formula; symmetry; case; method; result
monoclinic GdTaO₄; P2/c; substitutional Ir impurity at the Ta site, 1 out of 4; HISS; "calculated gap between filled and empty levels 2.354 eV; net spin moment of the cell 30 μB; largest spin moment on one atom 6.940 μB"
Ga7P3As3Sb; Cm; neutral As interstitial, 42-atom cell; HSE06; calculated gap between filled and empty levels 0.000 eV
monoclinic Mg₂Cd₃ZnTe₆; Cm; substitutional Li impurity at the Mg site (site 1 of 2), 16.7% Li substitution; HSE06; calculated gap between filled and empty levels 0.000 eV
Sc2Ni; Fd-3m; -; HSE06; calculated gap between filled and empty levels 0.000 eV